Simulation summary

When Co$_6$TaTi in P4/mmm is calculated with r2SCAN, the formation energy is -0.08 eV per atom.
When CN$_2$NbTi$_2$ in Imm2 is calculated with r2SCAN, the lattice constant a is 3.060 Å, the lattice constant b is 4.310 Å, the lattice constant c is 9.224 Å, the density is 6.243 g/cm³ and the mean distance to the nearest neighbour is 2.123 Å.
We ran r2SCAN on HfPt$_8$Ta$_3$ in Immm (remark: doubtful: the cell and its end members may not have kept one structure) and found that its energy of mixing from HfPt2 and TaPt2 in the I4/mmm structure is -13.83 meV/atom.
When ZrVCu in Imma is calculated with PBEsol (remark: doubtful), the electron-phonon coupling constant λ is 1.803 and the electrons' mean free path at 300 K is 0.844 nm.
When GaInMn$_2$ in P4/mmm is calculated with PET-OMat-S (machine-learned potential), the formation energy is 0.04 eV per atom.
When MgSeTe$_2$Zn$_2$ in P3m1 (uniaxially strained by +1.2% along [0001]) is calculated with LDA, the volume is 26.6 Å³ per atom.
We ran r2SCAN on LiScIrP in F-43m and found that its density is 8.154 g/cm³, its mean distance to the nearest neighbour is 2.630 Å, its lattice constant a is 6.074 Å and its mean distance from the P site to its 8 nearest neighbours is 2.630 Å.
We ran PBEsol on Al$_3$AsP$_2$ in I$\bar{4}$m2 (under biaxial strain of -0.5% in the (110) plane) and found that its lattice constant a is 3.919 Å, its lattice constant c is 16.53 Å, its density is 2.851 g/cm³, its mean distance to the nearest neighbour is 2.385 Å, its shortest distance from Al to its first shell of neighbours is 2.375 Å and its longest distance from Al to its first shell of neighbours is 2.434 Å.